Simulation summary

DFT-PBEsol predicts that a neutral vacancy on the Si sublattice (site 7 of 8) in GeSi₁₁ (space group Fmm2) (36-atom cell) (remark: doubtful) has a net spin moment of the cell of 0.275 μB and a largest spin moment on one atom of 0.029 μB.

SOGGA gives P at the Se position in ordered WSe₀.₅Te₁.₅ (space group P3̄m1) (1 in 8) (remark: doubtful: the moment doesn't fit the electron count, so bands are partly filled on this k-mesh) a net spin moment of the cell of 0.556 μB and a largest spin moment on one atom of 0.075 μB.

mBEEF predicts that the neutral Cl self-interstitial in manganese(IV) chloride (space group P2/c) (30-atom cell) has a net spin moment of the cell of 19 μB and a largest spin moment on one atom of 3.761 μB.

GAM gives Au substituting for Cu in K2NaCuF6 (space group Fm-3m) (1 in 4) a net spin moment of the cell of 4 μB and a largest spin moment on one atom of 0.977 μB.

optB88-vdW predicts that a neutral H interstitial in tetragonal GeS2 (space group I-42d) (30-atom cell) has a net spin moment of the cell of 0.999 μB and a largest spin moment on one atom of 0.158 μB.

optPBE-vdW predicts that a neutral vacancy on the Ga sublattice (site 2 of 4) in Ga₄Al₂P₅As (space group P3m1) (36-atom cell) (remark: doubtful) has a net spin moment of the cell of 0.977 μB.

r²SCAN+rVV10 gives W substituting for Sn in rock-salt SnTe (space group Fm-3m) (1 in 16) a net spin moment of the cell of 3.927 μB and a largest spin moment on one atom of 2.473 μB.

optB88-vdW gives Cd at the Sc position (4-fold site) in CaMgSc₄O₈ (space group R3m) (1 in 16) a net spin moment of the cell of 0.996 μB and a largest spin moment on one atom of 0.108 μB.

DFT-PBEsol gives Na at the Ca position in Sr₂CaO₃ (space group Fddd) (1 in 4) (remark: doubtful: the moment doesn't fit the electron count, so bands are partly filled on this k-mesh) a net spin moment of the cell of 0.864 μB and a largest spin moment on one atom of 0.097 μB.

DFT-PBEsol predicts that Ge substituting for As in Na3AsSe3 (space group R3c) (1 in 4) has a net spin moment of the cell of 0.998 μB and a largest spin moment on one atom of 0.204 μB.

r²SCAN+D3(BJ)-ATM predicts that neutral H in an interstitial position in InAl₃PAs₃ (space group P3m1) (48-atom cell) has a net spin moment of the cell of 1 μB and a largest spin moment on one atom of 0.076 μB.

DFT (r2SCAN) gives Fe at the S position in indium(II) sulfide (space group Pnnm) (1 in 16) a net spin moment of the cell of 2 μB and a largest spin moment on one atom of 2.662 μB.

DFT (r2SCAN) predicts that Cu at the Mn position in RbMnI₃ (space group P6₃/mmc) (1 in 6) has a net spin moment of the cell of 4 μB and a largest spin moment on one atom of 4.455 μB.

WC gives a neutral Zr vacancy in Mg2ZrO4 (space group C2/m) (42-atom cell) a net spin moment of the cell of 4 μB and a largest spin moment on one atom of 0.774 μB.

DFT (r2SCAN) predicts that Sb substituting for Se in Ba2Ag2NiO2Se2 (space group I4/mmm) (1 in 8) (remark: doubtful: the cells may be in different spin or electronic states, so their differences needn't come from the stated change) has a net spin moment of the cell of 6.047 μB.

DFT (r2SCAN) gives Sb at the S position (site 2 of 4) in Hf₃SnS₄Se₄ (space group P3m1) (1 in 12) (remark: doubtful) a net spin moment of the cell of 0.125 μB and a largest spin moment on one atom of 0.031 μB.

DFT (LDA) gives a neutral vacancy on the F sublattice in CsClF₂ (space group C2/m) (32-atom cell) a net spin moment of the cell of 1 μB and a largest spin moment on one atom of 0.610 μB.

PBEsol+SOC predicts that W at the In position in chalcopyrite copper indium ditelluride (25% W) (remark: doubtful: the moment doesn't fit the electron count, so bands are partly filled on this k-mesh) has a net spin moment of the cell of 0.854 μB, a largest spin moment on one atom of 0.578 μB and a largest orbital moment on one atom, in size of 0.011 μB.

HSE06+D3(BJ) gives Te at the I position in beta-cuprous iodide (space group P3̄m1) (1 in 18) a net spin moment of the cell of 1 μB and a largest spin moment on one atom of 0.288 μB.

r²SCAN+rVV10 predicts that Rh substituting for In in chalcopyrite AgInS2 (space group I-42d) (1 in 8) (remark: doubtful: the moment doesn't fit the electron count, so bands are partly filled on this k-mesh) has a net spin moment of the cell of 0.815 μB and a largest spin moment on one atom of 0.453 μB.

DFT-PBEsol gives N substituting for O (site 1 of 3) in Ba2Lu2O5 (space group Ima2) (1 in 20) (remark: doubtful: it relaxed to a cell whose proportions differ from the given one's by over 8%) a net spin moment of the cell of 0.795 μB and a largest spin moment on one atom of 0.423 μB.

DFT-PBEsol predicts that a neutral vacancy on the Sr sublattice in strontium monofluorophosphate (space group P2₁/c) (24-atom cell) has a net spin moment of the cell of 2 μB and a largest spin moment on one atom of 0.287 μB.

r²SCAN+rVV10 predicts that a neutral Cl vacancy in a sheet of CoAlCl6 (32-atom cell) (remark: doubtful: the run may have ended in a false, metastable or unconverged electronic or spin state) has a net spin moment of the cell of 13 μB and a largest spin moment on one atom of 2.878 μB.

DFT-PBEsol predicts that Mn at the Ti position in K2NiF4-type distrontium titanate (1 in 5) has a net spin moment of the cell of 3 μB.

PBEsol+D3(BJ) gives Bi at the Te position in cubic antiperovskite Na₃TeH (1 in 8) a net spin moment of the cell of 1 μB and a largest spin moment on one atom of 0.221 μB.

v2-sregTM predicts that a neutral vacancy on the Cs sublattice in Cs₂NbOCl₅ (space group I4mm) (36-atom cell) has a net spin moment of the cell of 1.006 μB and a largest spin moment on one atom of 0.174 μB.

r²SCAN+rVV10 predicts that Mn substituting for Ag in MgAg2SnSe4 (space group I-42m) (1 in 10) (remark: doubtful: the moment doesn't fit the electron count, so bands are partly filled on this k-mesh) has a net spin moment of the cell of 4.338 μB and a largest spin moment on one atom of 4.372 μB.

DFT-PBEsol gives Ge at the Sb position (site 2 of 2) in Ga₆P₃AsSb₂ (space group P3m1) (1 in 6) (remark: doubtful) a net spin moment of the cell of 0.241 μB and a largest spin moment on one atom of 0.032 μB.

DFT (r2SCAN) gives Ca substituting for La in Sr2LaTaO6 (space group P21/c) (1 in 4) a net spin moment of the cell of 1 μB and a largest spin moment on one atom of 0.133 μB.

DFT (LDA) predicts that a neutral vacancy on the Mg sublattice in BaMg₂S₃ (space group Immm) (30-atom cell) has a net spin moment of the cell of 0.002 μB and a largest spin moment on one atom of 0.000 μB.

HSEsol predicts that Co substituting for Rh in Ir3Rh2 (space group I4/mmm) (1 in 10) (remark: doubtful) has a net spin moment of the cell of 3.317 μB.

DFT (r2SCAN) gives a neutral vacancy on the Gd sublattice in gadolinium orthoaluminate (space group Imma) (40-atom cell) (remark: doubtful) a net spin moment of the cell of 46 μB and a largest spin moment on one atom of 6.928 μB.